First-principles data

Calculations on ordered CdS0.75Te0.25 (Cm) with Stillinger-Weber (force field) yield a volume of 27 Å³/atom.

With HSE, we obtain for cubic HfCs2Br6 a volume of 38 Å³/atom.

Calculations on NiMg2O4 (Cmmm) with GGA-PBEsol yield a volume of 10 Å³/atom.

With r²SCAN, we obtain for CuV3TiTa (R3m) a volume of 14 Å³/atom.

With MACE-MPA-0 (machine-learned potential), we obtain for Sn2Ir2Ti2LiNa (P-4m2) a volume of 16 Å³/atom.

Calculations on Co3RhRu3 (R3m) with GGA-PBEsol yield a volume of 12 Å³/atom.

Calculations on ordered Ba0.5Ca0.5As (P-6m2) with r2SCAN+D4 yield a volume of 31 Å³/atom.

With PET-OMAD-S (machine-learned potential), we obtain for SnAg4Sb (P4/mmm) a volume of 20 Å³/atom.

With PET-OMat-S (machine-learned potential), we obtain for CuAu5 (Cmmm) a volume of 17 Å³/atom.

With GGA-PBEsol, we obtain for Ti2Ba3O6 (I4/mmm) a volume of 15 Å³/atom.

With SevenNet-l3i5 (machine-learned potential), we obtain for Heusler AlCo2Ta a volume of 13 Å³/atom.

Calculations on Sn2Sr3GeF18 (R32) with GGA-PBEsol yield a volume of 16 Å³/atom.

With GGA-PBEsol, we obtain for Fe6InGaB (P-6) a volume of 12 Å³/atom.

With HSE, we obtain for Al2BNP2 (Cm) a volume of 14 Å³/atom.

With GGA-PBEsol, we obtain for HfBi2SrO6 (R3) a volume of 15 Å³/atom.

With DFT-LDA, we obtain for As2SeSBr2 (Pm) a volume of 24 Å³/atom.